[DFT (r2SCAN)] RuFeNiMgO₆ in R3: magnetization allowing for noncollinear spins = 0.22 T, net moment per magnetic atom from an unconstrained noncollinear calculation = 0.62 μB